Within PBEsol, GaSr2Se4 in #14 is found to have an electron effective mass of 0.59 m_e.
Within HSE06, rock-salt VN (external pressure of 8 GPa) is found to have a density of states within about 0.2 eV of the Fermi level of 0.593 states/eV per atom and a mean Fermi velocity of 6.308 10⁵ m/s.
Within SevenNet-0 (machine-learned potential), Mo2WPd3AlGe2 in Pm is found to have a bulk modulus of 159 GPa.
Within r2SCAN+D3(BJ), CH7N7O4 in #7 (-3% equibiaxial strain in (001)) is found to have a calculated smallest direct gap of 2.479 eV.